Computed values

According to PBE+D3(BJ), a sheet of Hf2Zr2S5Se3 in Cm (2 layers) has a mean distance to the nearest neighbour of 2.573 Å, a height between the outermost atoms of 9.209 Å and a mean spacing of the layers of 5.923 Å.
According to DFT (r2SCAN), the MoAl5 (10-10) surface in No. 182 (film 4.2 angstroms in thickness) has a mean distance to the nearest neighbour of 2.623 Å, a distance between the film's outermost nuclei of 2.943 Å and a shortest distance between two atoms of 2.592 Å.
According to DFT (r2SCAN), the (010) surface of Ga2AlAs3 in Imm2 (12.1 Å film) has a mean distance to the nearest neighbour of 2.435 Å, a distance between the film's outermost nuclei of 10.48 Å and a shortest distance between two atoms of 2.420 Å.
According to DFT-PBE, the InGaNAs (11-20) surface in No. 156 (film 3.7 angstroms in thickness) has a mean distance to the nearest neighbour of 2.095 Å, a distance between the film's outermost nuclei of 3.053 Å and a shortest distance between two atoms of 1.879 Å.
According to DFT-PBE, the CsGaS2-mC16 (001) surface in No. 15 (film 8.3 angstroms in thickness) has a mean distance to the nearest neighbour of 2.579 Å, a distance between the film's outermost nuclei of 7.336 Å and a shortest distance between two atoms of 2.141 Å.
According to PBE+D3(BJ), an ultrathin sheet of ordered TiSTe0.25Se0.75 in No. 156 (1-layer) has a mean distance to the nearest neighbour of 2.466 Å, a height between the outermost atoms of 3.284 Å and a lattice constant a of 6.887 Å.
At the DFT-PBEsol level, the MoSi2-type Ti2Zn (001) surface (film 10.7 angstroms in thickness) shows a mean distance to the nearest neighbour of 2.702 Å, a distance between the film's outermost nuclei of 8.706 Å and a shortest distance between two atoms of 2.674 Å.
At the DFT-PBEsol level, a (110) film of CoAgAl2 (about 8 Å thick (on the ordered crystal's own axes), with In for the outermost Al) shows a mean distance to the nearest neighbour of 2.518 Å, a height between the outermost atoms of 6.912 Å and a distance from a replaced site to the nearest atom of the rest of the film of 2.565 Å.
According to PBE+D3(BJ), an ultrathin sheet of Bi2InSbTe6 in No. 6 (2L) has a mean distance to the nearest neighbour of 3.022 Å, a height between the outermost atoms of 17.48 Å and a mean spacing of the layers of 10.04 Å.
According to r2SCAN+D3(BJ), an ultrathin sheet of aluminum monoselenide (AlSe) in No. 12 (1-layer) has a mean distance to the nearest neighbour of 2.447 Å, a height between the outermost atoms of 3.193 Å, a lattice constant a of 3.749 Å and a lattice constant b of 9.925 Å.
According to DFT (LDA), the C54 titanium disilicide (010) surface in No. 70 (film 4.1 angstroms in thickness) has a mean distance to the nearest neighbour of 2.446 Å, a distance between the film's outermost nuclei of 3.005 Å and a shortest distance between two atoms of 2.422 Å.
At the DFT (r2SCAN) level, the PdNiSi2 (010) surface in No. 59 (film 8.2 angstroms in thickness) shows a mean distance to the nearest neighbour of 2.343 Å, a distance between the film's outermost nuclei of 6.589 Å and a shortest distance between two atoms of 2.272 Å.
At the DFT (r2SCAN) level, the (0001) surface of Te in P3121 (10.0 Å film) shows a mean distance to the nearest neighbour of 2.761 Å, a distance between the film's outermost nuclei of 7.034 Å and a shortest distance between two atoms of 2.669 Å.
According to DFT-PBE, the Mg2ZnO3 (100) surface in No. 12 (film 12.8 angstroms in thickness) has a mean distance to the nearest neighbour of 2.122 Å, a distance between the film's outermost nuclei of 10.72 Å and a shortest distance between two atoms of 2.097 Å.
According to DFT-PBEsol, the HfVO4 (100) surface in No. 65 (film 13.1 angstroms in thickness) has a mean distance to the nearest neighbour of 1.890 Å, a distance between the film's outermost nuclei of 12.85 Å and a shortest distance between two atoms of 1.739 Å.
According to DFT-PBEsol, the TiTaC2 (11-20) surface in No. 166 (film 6.2 angstroms in thickness) has a mean distance to the nearest neighbour of 2.077 Å, a distance between the film's outermost nuclei of 4.612 Å and a shortest distance between two atoms of 2.041 Å.
According to DFT-PBEsol, the (001) face of hafnium germanate (HfGeO4) in No. 13 (film 7.4 angstroms in thickness) has a mean distance to the nearest neighbour of 1.916 Å, a distance between the film's outermost nuclei of 5.792 Å and a shortest distance between two atoms of 1.864 Å.
According to DFT-PBE, the (10-10) surface of RuNi in R-3m (4.5 Å film) has a mean distance to the nearest neighbour of 2.466 Å, a distance between the film's outermost nuclei of 3.500 Å and a shortest distance between two atoms of 2.394 Å.
At the r2SCAN+D3(BJ) level, an ultrathin sheet of 1T-vanadium ditelluride in No. 164 (2L) shows a mean distance to the nearest neighbour of 2.713 Å, a height between the outermost atoms of 10.20 Å and a mean spacing of the layers of 6.772 Å.
At the DFT-PBEsol level, the (100) surface of Ga3AsSb2 in Imm2 (6.3 Å film) shows a mean distance to the nearest neighbour of 2.527 Å, a distance between the film's outermost nuclei of 4.819 Å and a shortest distance between two atoms of 2.446 Å.
At the DFT (r2SCAN) level, the PtCu5 (010) surface in No. 65 (film 21.5 angstroms in thickness) shows a mean distance to the nearest neighbour of 2.542 Å, a distance between the film's outermost nuclei of 19.75 Å and a shortest distance between two atoms of 2.511 Å.
At the DFT-PBE level, the (100) surface of Ru2PSb in Pmn21 (9.4 Å film) shows a mean distance to the nearest neighbour of 2.403 Å, a distance between the film's outermost nuclei of 8.612 Å and a shortest distance between two atoms of 2.237 Å.
At the DFT-PBE level, the ordered PtGe0.5Si0.5 (100) surface in No. 31 (film 3.7 angstroms in thickness) shows a mean distance to the nearest neighbour of 2.457 Å, a distance between the film's outermost nuclei of 2.994 Å and a shortest distance between two atoms of 2.417 Å.
At the DFT-PBEsol level, the Nb6AsP5 (010) surface in No. 44 (film 5.0 angstroms in thickness) shows a mean distance to the nearest neighbour of 2.448 Å, a distance between the film's outermost nuclei of 3.323 Å and a shortest distance between two atoms of 2.357 Å.